Computed values

alpha-quartz silicon dioxide (P3221, #154), Va_{O} defect, charge -1, spin 1/2, about C1 symmetry, nucleus: O with 2 Si at 1.60 to 1.62 Å, 3.74 Å from the atom with the most spin by HSE06 hybrid DFT (remark: a lower, rearranged state exists) -> net p spin on the atom (in its PAW sphere) 0.002 electrons
baddeleyite-type hafnia, Al_{Hf}–F_{i} center, charge -1, spin 1/2, about C1 symmetry, nucleus: O with 1 O at 2.07 Å, 3 Hf at 2.19 to 2.24 Å and 1 F at 2.36 Å, part of the defect and with the most spin by HSE06 hybrid DFT (remark: this charge is never the stable one) -> net p spin on the atom (in its PAW sphere) 0.525 electrons
beta-silicon nitride (P63/m, #176), Hf_{Si} defect, charge -1, spin 1/2, about Cs symmetry, nucleus: N with 3 Si at 1.72 to 1.76 Å, 3.19 Å from the atom with the most spin by HSE06 hybrid DFT -> net p spin on the atom (in its PAW sphere) 0.020 electrons
α-Al2O3 (R-3c), F on O's site next to interstitial H, charge +1, spin 1/2, about C1 symmetry, nucleus: O with 4 Al at 1.86 to 1.98 Å and 1 H at 2.05 Å, 2.05 Å from the atom with the most spin by HSE06 hybrid DFT (remark: this charge is never the stable one) -> net p spin on the atom (in its PAW sphere) 0.034 electrons